Computed values

Sn-site Pb (next to 4 Sn) in trigonal ordered Si0.5Sn0.5 in P3m1, No. 156 (substitution level 1/12) was studied in DFT (LDA), where its density of states within about 0.4 eV of the Fermi energy equals 0.138 states/eV per atom.
Within DFT (LDA), vanadium-site Zr in rock-salt vanadium monocarbide in Fm-3m, No. 225 (substitution level 1/16) is found to have a density of states within about 0.4 eV of the Fermi energy of 0.548 states/eV per atom.